{"formula": "Ba3RhC3N3", "sg": "P63/m", "case": "+1.6% uniaxial strain along [11-20], other dimensions held", "xc": "PET-OMat-S (machine-learned potential)", "strain energy per atom [meV atom⁻¹]": 1.565, "σ_uniaxial (tensile > 0) [GPa]": 1.363}
{"formula": "Rb6O2ClBr", "sg": "Cmmm", "xc": "DFT (r2SCAN)", "ρ [g cm⁻³]": 3.425, "average distance from each atom to its closest neighbor [Å]": 2.899, "a-axis lattice constant [Å]": 10.69, "length of lattice vector b [Å]": 10.70, "unit-cell parameter c [Å]": 5.598, "mean distance d_avg of the 2 nearest atoms from the Rb site [Å]": 2.766}